LiV7O12 (C2/m) was studied in PBE+U, where its average volume per atom equals 10.6 Å³ per atom.